Calculated properties

bilayer of GaSe-type Ga2SSe (Se-Ga-Ga-S from the bottom) on SnS2 in AbC CbbC stacking, stacking written from the bottom layer up, anion sites capitalized, lattice mismatch fully accommodated by strain by DFT (LDA) (remark: not checked against measurements) -> energy relative to AbC AccA stacking 66.67 meV per unit cell, interlayer separation measured between the facing planes of atoms 3.710 angstrom, potential step (top vacuum minus bottom vacuum) -181.8 mV